Task: estimate the transition-state theory on ωB97M-V//r2SCAN+rVV10 result for the reaction O-[C4H12NSi]* + AlMe2(OiPr) → O-AlMe(OiPr)* + [C4H12NSi]Me (AlMe2(OiPr) = isopropoxodimethylaluminium) at a full inhibitor layer of bis(dimethylamino)dimethylsilane (bound by SiMe2(NMe2)2 + H* → SiC4H12N* + C2H7N; 2.1 per nm²) on non-crystalline SiO2 with 4.1 surface OH groups per square nanometer (at a gas pressure of 10 Pa, in a 1.45 nm² simulation cell) (remark: not checked against measurements; one patch of a glass that a learned potential made; the slab has a lower form; with estimated vibrations).
Answer: log10 of the rate constant of the reaction from the adsorbed state in s⁻¹ (250 °C) -6.9

Q: What does transition-state theory on ωB97M-V//r2SCAN+rVV10 give for the reaction O-[C5H13O2Si]* + Ru(EtCp)2 → O-Ru(EtCp)* + [C5H13O2Si]EtCp* (Ru(EtCp)2 = bis(ethylcyclopentadienyl)ruthenium) at a full inhibitor layer of trimethoxy(propyl)silane (bound by Si(nPr)(OMe)3 + H* → SiC5H13O2* + CH4O; 2.3 per nm²), less one molecule per cell, on hydroxylated (-111) surface of monoclinic ZrO2, with 4.5 bridging OH groups per nm² (at a gas pressure of 10 Pa, in a 1.33 nm² simulation cell) (remark: not checked against measurements; with estimated vibrations)?
A: The log10 of the rate constant of the reaction from the adsorbed state in s⁻¹ (250 °C) is -28.2.

Q: What does transition-state theory on rev-vdW-DF2//r2SCAN+rVV10 give for the reaction [C2F3O2]* + MoO2Cl2 → Cl* + [C2F3O2]MoO2Cl at a full inhibitor layer of CF3COOH (bound by CF3COOH + NH2* → C2O2F3* + NH3; 3.4 per nm²), less one molecule per cell, on a-Si3N4 with 4.3 NH2/nm² and 4.3 NH/nm² (at a gas pressure of 10 Pa, in a 1.16 nm² simulation cell) (remark: not checked against measurements; its edge-sharing tetrahedra may be unusually reactive; one patch of a glass that a learned potential made; the slab has a lower form; with estimated vibrations)?
A: The log10 of the rate constant of the reaction from the adsorbed state in s⁻¹ (400 °C) is -1.6.

Task: estimate the transition-state theory on optB88-vdW//r2SCAN+rVV10 result for the reaction Mo(C6H6)2 → Mo(C6H6)* + C6H6* on bare W(110) (1.13 nm² cell, gas at 10 Pa) (remark: r2SCAN+rVV10 missed its lab check on sticking probabilities; a higher saddle may lie on the way; crowded by its periodic images; the adsorbed molecule has a nearly broken bond; with estimated vibrations).
Answer: log10 of the rate constant of the reaction from the adsorbed state in s⁻¹ (250 °C) 1.0

Task: estimate the transition-state theory on optB88-vdW//r2SCAN+rVV10 result for the reaction O-H* + Hf(NMe2)4 → O-Hf(NMe2)3* + HNMe2 (Hf(NMe2)4 = tetrakis(dimethylamido)hafnium) at a full inhibitor layer of (dimethylamino)trimethylsilane (bound by SiMe3(NMe2) + H* → SiC3H9* + C2H7N; 2.7 per nm²) on OH-terminated a-WO3 (4.1 OH/nm²) as a model for tungsten native oxide (at a gas pressure of 10 Pa, in a 1.46 nm² simulation cell) (remark: not checked against measurements; a surface atom is drawn up, over an unknown barrier; from a constrained structure, not a true saddle; one patch of a glass that a learned potential made; the true top may be higher; with estimated vibrations).
Answer: log10 of the rate constant of the reaction from the adsorbed state in s⁻¹ (250 °C) -21.2

Q: What does transition-state theory on ωB97M-V//r2SCAN+rVV10 give for the reaction Si-H* + SiHCl3 → Si-SiCl3* + H2 on hydrogen-terminated silicon (110) surface with one H atom on each topmost Si (at a gas pressure of 10 Pa, in a 1.25 nm² simulation cell) (remark: r2SCAN+rVV10 missed its lab check on sticking probabilities; with estimated vibrations)?
A: The log10 of the rate constant of the reaction from the adsorbed state in s⁻¹ (250 °C) is -15.8.

Q: What does transition-state theory on rev-vdW-DF2//r2SCAN+rVV10 give for the reaction O-[C3H7Cl2Si]* + MoO2Cl2 → O-MoOCl2(O[C3H7Cl2Si])* at a full inhibitor layer of trichloro(propyl)silane (bound by Si(nPr)Cl3 + H* → SiC3H7Cl2* + HCl; 2.7 per nm²), less one molecule per cell, on amorphous Al2O3 with 7.2 OH per nm² (1.11 nm² cell, gas at 10 Pa) (remark: not checked against measurements; from a constrained structure, not a true saddle; one patch of a glass that a learned potential made; the slab has a lower form; with estimated vibrations)?
A: The log10 of the rate constant of the reaction from the adsorbed state in s⁻¹ (400 °C) is 5.6.

Task: estimate the transition-state theory on rev-vdW-DF2//r2SCAN+rVV10 result for the reaction Ru(PhEt)(Et-chd) → Ru(PhEt)* + Et-chd (Ru(PhEt)(Et-chd) = (1-ethyl-1,4-cyclohexadiene)(ethylbenzene)ruthenium) on amorphous Ta2O5 with 4.7 OH per nm² (1.27 nm² cell, gas at 10 Pa) (remark: this method missed its lab check on sticking probabilities; a lower path may exist; a structure isn't fully relaxed; one patch of a glass that a learned potential made; the saddle may be that of another motion; the slab has a lower form; with estimated vibrations).
Answer: log10 of the rate constant of the reaction from the adsorbed state in s⁻¹ (250 °C) -14.8

Q: What does transition-state theory on rev-vdW-DF2//r2SCAN+rVV10 give for the reaction N-H* + RuCpEt(CO)2 → N-Ru(C5H5)(CO)2* + C2H6 (RuCpEt(CO)2 = dicarbonyl(cyclopentadienyl)(ethyl)ruthenium) on AlN(0001), with NH2 on three in four of the top Al atoms and NH3 on the rest (1.00 nm² cell, gas at 10 Pa) (remark: this method missed its lab check on sticking probabilities; a lower path may exist; the polar slab has an unscreened field; with estimated vibrations)?
A: The log10 of the rate constant of the reaction from the adsorbed state in s⁻¹ (250 °C) is -12.2.

Task: estimate the transition-state theory on rev-vdW-DF2//r2SCAN+rVV10 result for the reaction Si(nBu)(OH)3 → C4H11O3Si* + H* (by C-H scission; Si(nBu)(OH)3 = butyltrihydroxysilane) on bare Cu(111) (0.88 nm² cell, gas at 10 Pa) (remark: this method missed its lab check on sticking probabilities; crowded by its periodic images; with estimated vibrations).
Answer: log10 of the rate constant of the reaction from the adsorbed state in s⁻¹ (250 °C) -0.6

Task: estimate the transition-state theory on optB88-vdW//r2SCAN+rVV10 result for the reaction [C5H9O2]* + Hf(NMe2)4 → NMe2* + [C5H9O2]Hf(NMe2)3* (Hf(NMe2)4 = tetrakis(dimethylamido)hafnium) at a full inhibitor layer of pivalic acid (bound by tBuCOOH + OH* → C5H9O2* + H2O; 3.3 per nm²), less one molecule per cell, on non-crystalline HfO2 with 6.7 surface OH groups per square nanometer (at a gas pressure of 10 Pa, in a 1.19 nm² simulation cell) (remark: not checked against measurements; from a constrained structure, not a true saddle; one patch of a glass that a learned potential made; with estimated vibrations).
Answer: log10 of the rate constant of the reaction from the adsorbed state in s⁻¹ (250 °C) -0.8

Task: estimate the transition-state theory on optB88-vdW//r2SCAN+rVV10 result for the reaction Ru(tmm)(CO)3 → Ru(tmm)(CO)2* + CO* (Ru(tmm)(CO)3 = tricarbonyl(trimethylenemethane)ruthenium) at a full inhibitor layer of acetic acid (bound by AcOH → C2H3O2* + H*; 3.2 per nm²), less one molecule per cell, on clean TiSi2(001) with the C54 structure (at a gas pressure of 10 Pa, in a 1.57 nm² simulation cell) (remark: not checked against measurements; a spectator ligand has slipped on or left its metal; from a constrained structure, not a true saddle; its electronic state is in doubt; the slab has a lower form; with estimated vibrations).
Answer: log10 of the rate constant of the reaction from the adsorbed state in s⁻¹ (250 °C) 6.0

Q: What does transition-state theory on rev-vdW-DF2//r2SCAN+rVV10 give for the reaction [C2H3O2]* + Ta(NMe2)5 → NMe2* + [C2H3O2]Ta(NMe2)4* (Ta(NMe2)5 = pentakis(dimethylamido)tantalum) at a full inhibitor layer of acetic acid (bound by AcOH → C2H3O2* + ½ H2; 7.6 per nm²), less one molecule per cell, on Ru (0001), bare (at a gas pressure of 10 Pa, in a 1.57 nm² simulation cell) (remark: not checked against measurements; from a constrained structure, not a true saddle; with estimated vibrations)?
A: The log10 of the rate constant of the reaction from the adsorbed state in s⁻¹ (250 °C) is -24.5.

Q: What does transition-state theory on rev-vdW-DF2//r2SCAN+rVV10 give for the reaction [C4H9S]* + Ru(EtCp)2 → EtCp* + [C4H9S]Ru(EtCp) (Ru(EtCp)2 = bis(ethylcyclopentadienyl)ruthenium) at a full inhibitor layer of butanethiol (bound by BuSH → C4H9S* + ½ H2; 5.6 per nm²) on pristine (100) surface of TiN (at a gas pressure of 10 Pa, in a 1.78 nm² simulation cell) (remark: not checked against measurements; from a constrained structure, not a true saddle; its electronic state is in doubt; the reference layer relaxed to a lower form; with estimated vibrations)?
A: The log10 of the rate constant of the reaction from the adsorbed state in s⁻¹ (250 °C) is -62.3.

Task: estimate the transition-state theory on rev-vdW-DF2//r2SCAN+rVV10 result for the reaction Hf(NMe2)4 → Hf(NMe2)3* + NMe2* (Hf(NMe2)4 = tetrakis(dimethylamido)hafnium) at a full inhibitor layer of aniline (bound by aniline → C6H6N* + ½ H2; 4.3 per nm²), less one molecule per cell, on bare NiAl(110) (0.92 nm² cell, gas at 10 Pa) (remark: not checked against measurements; a structure isn't fully relaxed; a surface atom is drawn up, over an unknown barrier; crowded by its periodic images; from a constrained structure, not a true saddle; with estimated vibrations).
Answer: log10 of the rate constant of the reaction from the adsorbed state in s⁻¹ (250 °C) -17.4

Task: estimate the transition-state theory on rev-vdW-DF2//r2SCAN+rVV10 result for the reaction Hf(OiPr)4 → Hf(OiPr)3* + OiPr* (with further changes of bonds; Hf(OiPr)4 = tetraisopropoxohafnium) on Cu2O(100) with a bridging OH density of 5.6 nm⁻², as a model of the native oxide on Cu (at a gas pressure of 10 Pa, in a 1.43 nm² simulation cell) (remark: this method missed its lab check on sticking probabilities; a lower path may exist; crowded by its periodic images; includes a rearrangement of the surface; with estimated vibrations).
Answer: log10 of the rate constant of the reaction from the adsorbed state in s⁻¹ (250 °C) 6.7